Computed values

## lanthanum grain-boundary diffusion along the CSL Σ5 (210)[001] symmetric tilt boundary in face-centred cubic rhodium
RPBE results
remark: the same calculation in r2SCAN missed its lab check; may depend on the cell's width
migration barrier of the La interstitial or interstitialcy (along [001]): 1.78 eV
migration barrier of the La interstitial or interstitialcy (along [1-20]): 1.78 eV